Calculated properties

DFT (r2SCAN) gives the (021) HfOZr surface [Cmmm] a work function of 3.67 eV. DFT (r2SCAN) gives the (10-13) surface of Zr2S [P63/mmc] a work function of 3.65 eV.